First-principles data

1. 1,3-c-C6H8 adsorbate on Ni(111), chd: 1,3-cyclohexadiene: RPBE//rev-vdW-DF2 (remark: the same calculation in rev-vdW-DF2 missed its lab check) adsorption energy (negative if bound) -0.13 eV, formation energy (against CH4(g) and H2(g)) 7.14 eV
2. BPSG dielectric containing three boron and two phosphorus atoms per 14 silicon atoms (represented by Si28B6P4O75), one Xe atom, at one cell's bottleneck, in a ring of 5 Si, 2 P and 7 O atoms, centred 0.87 Å from the nearest atom of the undisturbed glass, closest contact Xe to O 2.87 Å: rev-vdW-DF2 on r2SCAN+rVV10 geometries (remark: not checked against measurements; the glass is a bond-switching model; bonds of the glass change; counted from a lower form of the glass) barrier to permeation (highest point of the easiest path through the glass, relative to the free gas) 1.98 eV, barrier to diffusion (highest point of the easiest path through the glass, relative to the lowest site) 2.05 eV
3. CO2 on Hf/N-terminated HfN(100): rev-vdW-DF2 (remark: the program warned about an electronic state) shortest bond from adsorbate O to surface Hf 2.27 Å, shortest bond from adsorbate C to surface Hf 2.29 Å, O-C bond length within the adsorbate 1.27 Å
4. oxygen interstitial near the heterointerface of an amorphous Al2O3 film on amorphous InGaZnO4, 5.3 Å into the amorphous InGaZnO4 from interface 2, bonded to 1 Ga + 1 O + 1 Zn at charge +2, bonded to 1 Ga + 2 In at charge -2, Fermi level at the VBM of amorphous InGaZnO4, against O2 molecules: DFT-r2SCAN (remark: one site in one model; not checked against measurements) formation energy (charge +1) 0.39 eV, formation energy (charge 0) 1.00 eV, formation energy (charge -1) 2.10 eV
5. hydrogen ingress at the Co/Si-terminated (110) face of CoSi2, 1.2 H atoms/nm², from its most stable site on the surface to that up to 2.15 Å deep: BEEF-vdW on rescaled rev-vdW-DF2 geometries (remark: not checked against measurements) overall barrier (without zero-point energy) 1.09 eV
6. SiI3CH2CHCH2 surface species on a NiSi2(111) slab with silicon termination: detailed balance with unit sticking on optB88-vdW//rev-vdW-DF2 (remark: the same calculation in rev-vdW-DF2 missed its lab check on binding energies) log10 of the desorption rate constant in s⁻¹ (200 °C) 5.5, log10 of the desorption rate constant in s⁻¹ (300 °C) 8.0, log10 of the desorption rate constant in s⁻¹ (400 °C) 9.7
7. Si–O bond cleavage in SiF3-OSiH3 (SiO2 cluster model) by HF with HCl in aqueous solution, 3 further explicit waters, etchant at 1 mol/L, its parts already together, associative path: r2SCAN-D4/SMD//B3LYP-D4 (remark: this method missed its lab check; the change with temperature is unreliable) log10 of the Eyring rate per bond in s⁻¹ (80 °C, 1 mol/L of preassociated etchant) 5.3
8. initially adsorbate-free p(2×2) asymmetric-dimer Si(100) slab with F added at an areal density of 13.5 nm⁻², one impact of a neutral 25 eV Ar atom, incident along the normal, aimed at a point 0.1 Å from the middle of the widest gap between the top atoms, on a line that passes 1.44 Å from F 0.5 Å below the top and 0.89 Å from Si 3.5 Å below the top, slab at 0 K: r2SCAN molecular dynamics (remark: one trajectory, not a mean) kinetic energy of the atoms that stay (at the run's end, after 702 fs) 5.03 eV, gain in potential energy (at the run's end, after 702 fs) 6.77 eV, energy carried off by the damping that stands for the surrounding solid (at the run's end, after 702 fs) 11.93 eV
9. amorphous InGaZnO4 (a-InGaZnO4), O atom (neighbours Ga at 1.89 Å (which has 4 O), In at 2.07 Å (5 O), In at 2.14 Å (4 O); 2.32 Å from the defect) at an O vacancy (charge +1; the missing O was bonded to 3 In and 1 Zn; nearest metals Zn at 1.8 Å, In at 2.0 Å, In at 2.3 Å, In at 2.5 Å and Ga at 3.6 Å): DFT-r2SCAN (remark: a learned potential made the glass; this form is never the stable one in HSE06) net s spin on the atom (in its PAW sphere) 0.008 electrons, net p spin on the atom (in its PAW sphere) 0.070 electrons
10. ruthenium aluminide in Pm-3m, suspended (110)-oriented film, 0.63 nm in thickness,, 3 atomic layers: PBEsol on rescaled r2SCAN geometries (remark: not checked against measurements) excess energy over the bulk crystal (0 K) 0.657 eV/atom, excess energy per nominal surface area (0 K) 2.52 J/m²
11. 3C-SiC in F-43m, B on C's site next to a vacancy of C, in the lowest form on its migration path: DFT-r2SCAN (remark: not checked against measurements) lowest principal value of the elastic dipole (positive if it expands the crystal) (charge +1, Fermi level at the valence band top) 3.7 eV, middle principal value of the elastic dipole (positive if it expands the crystal) (charge +1, Fermi level at the valence band top) 6.5 eV, highest principal value of the elastic dipole (positive if it expands the crystal) (charge +1, Fermi level at the valence band top) 8.4 eV
12. AlN (wurtzite), Gd content 33.3% of cation sites, stress-free, one quasi-random Al32Gd16N48 cell, uniform polarization reversal through the layered hexagonal structure: r2SCAN+rVV10 (remark: this method missed its lab check; real films switch at far lower fields) intrinsic coercive field from the path's steepest slope (forward) 26.2 MV/cm, intrinsic coercive field from the path's steepest slope (backward) 28.7 MV/cm
13. a-Ga-Zn-O (cation ratio Ga:Zn = 1:1), O atom (bonded to 2 Ga and 2 Zn at 1.85 to 2.12 Å), defect-free, quenched sample 2: LAK on r2SCAN geometries (remark: such values missed their lab check; a learned potential made the glass) quadrupole coupling C_Q of ¹⁷O 2.10 MHz
14. (2×2)-O_hcp/Ru(0001) at θ_O = 0.25, surface Ru atom (bonded to H and 9 Ru; 1.2 Å below the adsorbate-free surface's top heavy atom; one of 2 alike) beside reacted SiH3 (split into SiH2 (on O and Ru) and H (on Ru)), coverage 0.99 per nm²: r2SCAN ΔSCF on r2SCAN+rVV10 geometries (remark: its lab check passed, but had no case like this; other products may be lower) core-level Ru 3d5/2 binding energy (from the Fermi level, calibrated to one measured line) 279.58 eV, core-level Ru 3d5/2 binding-energy shift (relative to the substrate's own line) -0.41 eV, initial-state part of the Ru 3d5/2 shift (relative to the substrate's own line) -0.35 eV, final-state (screening) part of the Ru 3d5/2 shift (relative to the substrate's own line) -0.06 eV
15. gas-phase reaction Ti(OMe)4 → TiH(OMe)3 + HCHO: PBE0-D3(BJ) magnitude of the transition state's imaginary frequency 125 cm-1, C-H distance in the transition state (breaking bond) 2.027 Å, Ti-O distance in the transition state (breaking bond) 2.764 Å, Ti-H distance in the transition state (forming bond) 1.741 Å
16. amorphous SiO2 with 4.1 OH per nm², reaction O-H* + Ru(acac)2(CO)2 → O-Ru(acac)(CO)2* + Hacac (Ru(acac)2(CO)2 = bis(acetylacetonato)dicarbonylruthenium) at a full inhibitor layer of bis(dimethylamino)dimethylsilane (bound by SiMe2(NMe2)2 + H* → SiC4H12N* + C2H7N; 2.1 per nm²), 1.45 nm² cell, gas at 10 Pa: transition-state theory on ωB97M-V//r2SCAN+rVV10 (remark: not checked against measurements; a structure isn't fully relaxed; from a constrained structure, not a true saddle; one patch of a glass that a learned potential made; the slab has a lower form; the top may be a constrained point on the way into the layer; with estimated vibrations) log10 of the net rate per site in s⁻¹, ignoring competing reactions (150 °C) -18.9, log10 of the net rate per site in s⁻¹, ignoring competing reactions (250 °C) -16.1, log10 of the net rate per site in s⁻¹, ignoring competing reactions (350 °C) -14.1